Simulation summary

formula  system  theory  remark  largest void radius at 21% strain (measured to the nearest nucleus) [angstrom]  largest lateral slip between neighbouring atoms (at 21% strain) [Å]
Bi substituting for Cu at the Σ5 (310)[001] symmetric tilt grain boundary in fcc Cu  one Bi atom per 0.20 nm² of boundary, pulled along its normal at 0 K with the lateral lattice held, 40-site bicrystal 3.6 Å across at its narrowest with boundaries 12 Å apart, strain counted from the clean bicrystal's length  r2SCAN  not fully relaxed  2.5  0.5